Calculations on rhombohedral Al₆Ge₅ (space group R3̄c) with evGW0@r2SCAN yield a calculated band gap of 0.72 eV.

Calculations on monoclinic GaInAuCa (space group C2/m) (at 4.5 GPa) with DFT-r2SCAN yield a volume of 20.4 Å³/atom.

Calculations on WFe2Ni (space group P4/mmm) (at 2.5 GPa) with SOGGA yield a density of states within about 0.2 eV of the Fermi level of 0.909 states/eV per atom, a mean Fermi velocity of 2.465 10⁵ m/s, a spin polarisation near the Fermi level of -24.84 % and a largest spin moment on one atom of 0.946 μB.

With DFT-r2SCAN, we obtain for Sc2InN3 (space group C2/m) (remark: without LO-TO splitting) a highest zone-center phonon of 619 cm-1.

With AM05, we obtain for PdCu2 (space group Fd-3m) a density of states within about 0.2 eV of the Fermi level of 0.351 states/eV per atom.

With DFT-PBEsol, we obtain for monoclinic NbTaZrHfGe₂ (space group C2/c) a volume of 18.0 Å³/atom.

With r2SCANh, we obtain for tetragonal AlScN₂ (space group P4̄m2) a volume of 12.3 Å³/atom.

With MACE-MPA-0 (machine-learned potential), we obtain for rhombohedral CrRbF₆ (space group R3̄) (-1.2% biaxial strain in the (0001) plane) (remark: doubtful) a volume of 18.9 Å³/atom.